Simulation summary

| Compound | Case | Functional | Remark | Result |
|---|---|---|---|---|
| gaseous Al(SH) | name: (sulfanyl)aluminium | G0W0@ωB97X-D3(BJ)//ωB97X-D3(BJ) | - | E_B of occupied level 1 (numbered from the HOMO, degenerate levels grouped) 8.7 eV |
| gaseous Ir(MeCp)(CO) | name: carbonyl(methylcyclopentadienyl)iridium | G0W0@ωB97X-D3(BJ)//ωB97X-D3(BJ) | not checked against measurements; a ground state's spin is unsure | E_B of occupied level 1 (numbered from the HOMO, degenerate levels grouped) 7.1 eV; E_B of occupied level 2 (numbered from the HOMO, degenerate levels grouped) 7.2 eV; E_B of occupied level 3 (numbered from the HOMO, degenerate levels grouped) 7.9 eV; E_B of occupied level 4 (numbered from the HOMO, degenerate levels grouped) 8.3 eV; E_B of occupied level 5 (numbered from the HOMO, degenerate levels grouped) 8.6 eV; E_B of occupied level 6 (numbered from the HOMO, degenerate levels grouped) 8.9 eV |
| gaseous Rh(OH)3 | name: trihydroxorhodium | G0W0@ωB97X-D3(BJ)//ωB97X-D3(BJ) | not checked against measurements | E_B of occupied level 1 (numbered from the HOMO, degenerate levels grouped) 9.3 eV; E_B of occupied level 2 (numbered from the HOMO, degenerate levels grouped) 9.8 eV; E_B of occupied level 3 (numbered from the HOMO, degenerate levels grouped) 11.8 eV; E_B of occupied level 4 (numbered from the HOMO, degenerate levels grouped) 12.7 eV; E_B of occupied level 5 (numbered from the HOMO, degenerate levels grouped) 13.2 eV; E_B of occupied level 6 (numbered from the HOMO, degenerate levels grouped) 14.2 eV |
| gaseous SiCl2(NHtBu) | name: (tert-butylamido)dichlorosilicon | G0W0@ωB97X-D3(BJ)//ωB97X-D3(BJ) | not checked against measurements | E_B of occupied level 1 (numbered from the HOMO, degenerate levels grouped) 8.3 eV; E_B of occupied level 2 (numbered from the HOMO, degenerate levels grouped) 9.7 eV; E_B of occupied level 3 (numbered from the HOMO, degenerate levels grouped) 10.1 eV; E_B of occupied level 4 (numbered from the HOMO, degenerate levels grouped) 11.6 eV; E_B of occupied level 5 (numbered from the HOMO, degenerate levels grouped) 11.9 eV; E_B of occupied level 6 (numbered from the HOMO, degenerate levels grouped) 12.0 eV |
| gaseous GaMe2(NHtBu) | name: (tert-butylamido)dimethylgallium | G0W0@ωB97X-D3(BJ)//ωB97X-D3(BJ) | - | E_B of occupied level 1 (numbered from the HOMO, degenerate levels grouped) 8.5 eV |
| gaseous Rh(acac)(C2H4)2 | name: (acetylacetonato)bis(ethylene)rhodium | G0W0@ωB97X-D3(BJ)//ωB97X-D3(BJ) | not checked against measurements | E_B of occupied level 1 (numbered from the HOMO, degenerate levels grouped) 7.5 eV; E_B of occupied level 2 (numbered from the HOMO, degenerate levels grouped) 8.2 eV; E_B of occupied level 3 (numbered from the HOMO, degenerate levels grouped) 8.3 eV; E_B of occupied level 4 (numbered from the HOMO, degenerate levels grouped) 8.5 eV; E_B of occupied level 5 (numbered from the HOMO, degenerate levels grouped) 8.9 eV; E_B of occupied level 6 (numbered from the HOMO, degenerate levels grouped) 9.5 eV |
| gaseous RhCl(PF3) | name: chloro(trifluorophosphine)rhodium | G0W0@ωB97X-D3(BJ)//ωB97X-D3(BJ) | not checked against measurements; a ground state's spin is unsure | E_B of occupied level 1 (numbered from the HOMO, degenerate levels grouped) 9.8 eV; E_B of occupied level 2 (numbered from the HOMO, degenerate levels grouped) 10.1 eV; E_B of occupied level 3 (numbered from the HOMO, degenerate levels grouped) 10.3 eV; E_B of occupied level 4 (numbered from the HOMO, degenerate levels grouped) 10.7 eV; E_B of occupied level 5 (numbered from the HOMO, degenerate levels grouped) 11.4 eV; E_B of occupied level 6 (numbered from the HOMO, degenerate levels grouped) 11.7 eV |
| gaseous CH2FCHF | name: 1,2-difluoroethyl radical | G0W0@ωB97X-D3(BJ)//ωB97X-D3(BJ) | not checked against measurements | E_B of occupied level 1 (numbered from the HOMO, degenerate levels grouped) 9.5 eV; E_B of occupied level 2 (numbered from the HOMO, degenerate levels grouped) 13.4 eV; E_B of occupied level 3 (numbered from the HOMO, degenerate levels grouped) 13.5 eV; E_B of occupied level 4 (numbered from the HOMO, degenerate levels grouped) 15.2 eV; E_B of occupied level 5 (numbered from the HOMO, degenerate levels grouped) 16.1 eV; E_B of occupied level 6 (numbered from the HOMO, degenerate levels grouped) 16.8 eV |
| gaseous CaF2 | name: calcium difluoride | G0W0@ωB97X-D3(BJ)//ωB97X-D3(BJ) | - | E_B of occupied level 1 (numbered from the HOMO, degenerate levels grouped) 12.6 eV |
| gaseous Ge(OH)(OiPr) | name: hydroxo(isopropoxo)germanium | G0W0@ωB97X-D3(BJ)//ωB97X-D3(BJ) | - | E_B of occupied level 1 (numbered from the HOMO, degenerate levels grouped) 9.9 eV; E_B of occupied level 2 (numbered from the HOMO, degenerate levels grouped) 10.5 eV; E_B of occupied level 3 (numbered from the HOMO, degenerate levels grouped) 11.7 eV; E_B of occupied level 4 (numbered from the HOMO, degenerate levels grouped) 12.1 eV; E_B of occupied level 5 (numbered from the HOMO, degenerate levels grouped) 12.5 eV; E_B of occupied level 6 (numbered from the HOMO, degenerate levels grouped) 13.0 eV |
| gaseous B(CH2Ph)Cl2 | name: (benzyl)dichloroborane | G0W0@ωB97X-D3(BJ)//ωB97X-D3(BJ) | - | E_B of occupied level 1 (numbered from the HOMO, degenerate levels grouped) 9.0 eV; E_B of occupied level 2 (numbered from the HOMO, degenerate levels grouped) 9.3 eV; E_B of occupied level 3 (numbered from the HOMO, degenerate levels grouped) 11.6 eV; E_B of occupied level 4 (numbered from the HOMO, degenerate levels grouped) 11.6 eV; E_B of occupied level 5 (numbered from the HOMO, degenerate levels grouped) 12.0 eV; E_B of occupied level 6 (numbered from the HOMO, degenerate levels grouped) 12.3 eV |
| gaseous Mo(iPrCp)2H | name: hydridobis(isopropylcyclopentadienyl)molybdenum | G0W0@ωB97X-D3(BJ)//ωB97X-D3(BJ) | not checked against measurements | E_B of occupied level 1 (numbered from the HOMO, degenerate levels grouped) 5.8 eV; E_B of occupied level 2 (numbered from the HOMO, degenerate levels grouped) 6.2 eV; E_B of occupied level 3 (numbered from the HOMO, degenerate levels grouped) 6.6 eV; E_B of occupied level 4 (numbered from the HOMO, degenerate levels grouped) 8.4 eV; E_B of occupied level 5 (numbered from the HOMO, degenerate levels grouped) 8.6 eV; E_B of occupied level 6 (numbered from the HOMO, degenerate levels grouped) 9.3 eV |